Computed values

- monoclinic HfO2 (P2_1/c), complex of lithium in an interstitial position and a strontium-for-hafnium substitution, net spin 0 μB at charge +1 and 1 μB at charge 0: DD-r2SCAN (remark: one charge is never the lowest (negative U); such values missed their lab check) energy released on relaxing charge state 0 from the equilibrium geometry of charge state +1 to its own 4.52 eV
- β-Ga2O3, zinc-for-gallium substitution, on the Ga site with 4 O neighbours at a mean 1.84 Å, net spin 1 μB at charge 0 and 0 μB at charge -1, in a metastable form at charge -1: r²SCAN (remark: from an extrapolated curve; such values missed their lab check) energy released on relaxing charge state 0 from the equilibrium geometry of charge state -1 to its own 0.46 eV, S (q = 0, from the q = -1 geometry) 8.1
- rhombohedral LaAlO3, copper-for-aluminum substitution, net spin 1 μB at charge -1 and 0 μB at charge -2: r²SCAN (remark: such values missed their lab check) energy released on relaxing charge state -1 from the equilibrium geometry of charge state -2 to its own 1.04 eV, S (q = -1, from the q = -2 geometry) 26, energy of the effective phonon mode at charge -1, 1D configuration coordinate for the -1/-2 transition 33 meV, energy released on relaxing charge state -2 from the equilibrium geometry of charge state -1 to its own 0.96 eV, S (q = -2, from the q = -1 geometry) 25, energy of the effective phonon mode at charge -2, 1D configuration coordinate for the -1/-2 transition 31 meV
- anatase TiO2, missing titanium atom, net spin 2 μB at charge 0 and 1 μB at charge -1, in a metastable form at charge -1: DD-r2SCAN (remark: one charge is never the lowest (negative U); from an extrapolated curve; such values missed their lab check) energy released on relaxing charge state -1 from the equilibrium geometry of charge state 0 to its own 1.85 eV, S (q = -1, from the q = 0 geometry) 40